Simulation summary

With r²SCAN+rVV10, we obtain for a freestanding sheet of Ca2CdI6 (P-31m) (1-layer-thick film) a cleavage energy of 0.2 J m⁻².

With SOGGA11, we obtain for Ti_{Cr} in Al2CrGa (I4/mmm) (sublattice concentration 1/8) (remark: doubtful) a total spin moment ms of the cell of 1.363 μB.

Calculations on a thin (010)-oriented layer of ordered AlP0.6As0.4 (t_film ≈ 8 Å, surface ∥ parent {110}_cubic, outermost As → Sb) with PBEsol yield an ionisation energy of 5.4 eV.

With PET-OMat-S (machine-learned potential), we obtain for Mo_{Ru} in Al5CoNi2Ru2 (P4/mmm) (sublattice concentration 1/8) a substitution energy of 1.7 eV.